| formula | space group | system | functional | remark | result |
|---|---|---|---|---|---|
| a-In-Zn-O (cation ratio In:Zn = 1:1) | - | In atom (neighbours O at 2.11, 2.13, 2.18, 2.22, 2.25 and 2.33 Å; nearest metal Zn at 2.98 Å; 5.38 Å from the defect) at an O vacancy (charge +1; the missing O was bonded to 1 In and 2 Zn; nearest metals Zn at 1.7 Å, Zn at 1.9 Å, In at 2.4 Å, In at 3.4 Å and Zn at 3.6 Å) | r2SCAN | not checked against measurements; a learned potential made the glass; it may ionize in a larger cell; this method's Ga and In couplings were 30 to 70% too small in two measured radicals; the isotropic part lacks core polarization; this form is never the stable one in HSE06 | isotropic ¹¹⁵In hyperfine coupling 85.1 MHz; principal ¹¹⁵In hyperfine value (smallest in size) 82.8 MHz; principal ¹¹⁵In hyperfine value (middle in size) 83.0 MHz; principal ¹¹⁵In hyperfine value (largest in size) 89.5 MHz |
| β-Si3N4(0001) with 6.0 NH2 and 6.0 NH per nm² | - | band of the N-H stretch of weakly hydrogen-bonded NH bonded to two Si (one mode per cell) at the reacting site before the step N-H* + SiMe2(NMe2)2 → N-SiMe2(NMe2)* + HNMe2, 1.5 nm² cell | rev-vdW-DF2 | - | mean length of the stretching bonds 1.032 Å |
| ferroelectric orthorhombic hafnium oxide | - | H in an interstitial position complexed with H in an interstitial position, charge +1, spin 1/2, about C1 symmetry, nucleus: O with 4 Hf at 2.12 to 2.21 Å, 2.55 Å from the atom with the most spin | r2SCAN on HSE06 geometries | this charge is never the stable one; the electron may be partly the host's own | quadrupole coupling eQVzz/h of ¹⁷O -1.38 MHz; net spin on the atom (in its Voronoi cell) 0.039 electrons |
| beta-gallium oxide | C2/m, no. 12 | C in an interstitial position, total spin moment of 0 μB in the 0 charge state and 1 μB in the -1 charge state, with a metastable structure in the 0 charge state | r2SCAN | a lower electronic state was found; such values missed their lab check | relaxation energy (charge 0, from the geometry of charge -1) 1.51 eV |
| delta′-Al3Li | - | cell and coordinates from the r²SCAN meta-GGA | LAK + Boltzmann transport with a constant relaxation time | the same calculation in r2SCAN missed its lab check on Hall coefficients for a constant mean free path; the mean Hall coefficient's sign depends on the scattering that is assumed | ordinary weak-field Hall coefficient at 295 K (negative if electron-like) 0.246 ×10⁻¹⁰ m³/C |
| SnO2 (P42/mnm) with Bi on 2.08% of the Sn sites (5.7×10²⁰ cm⁻³) | - | periodic array of neutral dopants, at the undoped r2SCAN lattice, no spin-orbit coupling | LAK on r2SCAN geometries | not checked against measurements | band velocity relative to the undoped band's (corrected for the array's band folding, conduction band, at the level that one electron per dopant would reach) 0.92; spectral weight kept by the unfolded band (conduction band, at the level that one electron per dopant would reach) 80 %; share of the band on Bi (conduction band, at the level that one electron per dopant would reach) 2.9 %; share of the band on the replaced atom before doping (conduction band, at the level that one electron per dopant would reach) 1.2 % |
| clean α-Al2O3(0001) | - | Cl atom (bonded to Al, and to Al of the surface) of intact adsorbed AlMe2Cl, at a coverage of 0.73/nm² | HSE06 ΔSCF on r2SCAN+rVV10 geometries | not checked against measurements | core-level Cl 2p3/2 binding-energy shift (relative to Cl bonded to Al in gaseous AlMe2Cl) -0.46 eV |
| gallium nitride | - | Ga vacancy defect complexed with Sn incorporated on the Ga sublattice, M_tot = 1 μ_B at q = -1, M_tot = 0 μ_B at q = -2 | DD-r2SCAN + one-dimensional multiphonon theory with HSE06 coupling | such values missed their lab check badly, and real capture can be far faster | direct multiphonon capture cross-section at 300 K (electron capture at charge -1) 4.1e-21 cm² |
| adsorbate-free Cu(111) against model SiOCH (methylated a-SiO2, 2.8 Si-bound CH3 and 1.4 OH per square nanometre) | - | initial uptake of RuO4 after the inhibitor butylphosphonic acid (100 Pa; a layer with a one-molecule gap in each cell wherever it stays, which leaves SiOCH with none), under 10 Pa of precursor | transition-state theory on rev-vdW-DF2//r2SCAN+rVV10 (no better than guessing on published processes) | this method missed its lab check on sticking probabilities; first steps on ideal surfaces, not a film's selectivity; one patch of a glass that a learned potential made; the slab may have a lower form; this approach missed its lab check on selectivity; uptake on Cu(111) is rough; uptake on SiOCH may be too low | log10 of the uptake rate on Cu(111) over that on SiOCH (150 °C) 5.9; log10 of the uptake rate on Cu(111) over that on SiOCH (250 °C) 4.6 |
| aqueous conversion of [In(C6H6O7)(H2O)4]⁺ (pentagonal bipyramidal, singlet, ligand bound by 1 alcohol OH and 2 carboxyl O, protonated at carboxyl O and coordinated alcohol O) to [In(C6H6O7)(H2O)6]⁺ (pentagonal bipyramidal, singlet, ligand bound by 1 carboxyl O, protonated at alcohol O and carboxyl O) | - | balanced by liquid water; ligand, in any protonation state: citrate | LC-ωPBE-D3(BJ)/SMD//B3LYP-D4 with no outer waters | not checked against measurements | standard Gibbs energy change at 25 °C 28.2 kJ/mol |
| fcc iridium (111) junction containing 3.5 boron atoms per square nanometre at the interface | - | bottom layer named first, in-plane close-packed rows parallel, upper lead aligned with lower lead | RPBE | the same calculation in r2SCAN missed its lab check; an idealized interface | work of separation (at the weakest cut) 3.94 J/m² |
| zirconium | P63/mmc, no. 194 | Cu in an interstitial position | optB86b-vdW on r2SCAN geometries | not checked against measurements | solution energy (against bulk Cu) 1.53 eV |